Computed values

pristine p(2×2)-reconstructed Si(100) with buckled dimers, surface Si atom (bonded to 3 Si, and to C of the adsorbate; 0.3 Å below the adsorbate-free surface's top heavy atom; one of 2 alike) beside intact adsorbed C2H4, coverage 0.85 per nm²; r²SCAN on r²SCAN+rVV10 geometries; Bader charge on Si in the ground state 0.65 e; Bader charge of Si with the core hole (hole charge included) -0.80 e; initial-state ΔBE(Si 2p3/2) range across like atoms (max − min) 0.27 eV